Computed values

CsScZnF6 [P312] was studied in optB88-vdW, where its G_VRH equals 14.56 GPa, its Hill-averaged Young's modulus equals 39.44 GPa, its elastic modulus C11 equals 80.45 GPa, its elastic modulus C12 equals 50.72 GPa and its elastic modulus C13 equals 32.80 GPa.
Ti3Nb3Pb2 [R32] (on the lattice of Ti3Nb3Pt2) was studied in MS0, where its reflectance at 589 nm equals 58.96 %, its refractive index at a wavelength of 589 nm equals 3.256, its imaginary refractive index (589 nm) equals 3.690, its refractive index at a wavelength of 193 nm equals 1.898 and its imaginary refractive index (193 nm) equals 2.320.
Within r2SCAN+D4, Al2SeSCl2 [Pm] (+1.2% uniaxial strain along [010]) is found to have a strong-absorption edge at α = 10 × 10⁴ cm⁻¹ of 4.936 eV, a reflectance at 589 nm of 12.07 %, a refractive index at a wavelength of 589 nm of 2.065, an imaginary refractive index (589 nm) of 0.000, a refractive index at a wavelength of 193 nm of 2.645 and an imaginary refractive index (193 nm) of 1.629.
Within mBEEF, NbW2Mo3Co7 [R3m] is found to have an electronic DOS in a window of about ±0.4 eV centered on the Fermi energy of 0.999 states/eV per atom, a spin polarization near EF of -12.50 % and a maximum spin magnetic moment on a single atom of 1.811 μ_B.